Calculated properties

| Compound | Space group | Method | Bulk modulus K [GPa] |
|---|---|---|---|
| CuAg2SiS4 | I-4, tetragonal | SevenNet-l3i5 (machine-learned potential) | 67 |
| Na3Li3TePo2 | Imm2 | GGA-PBEsol | 21 |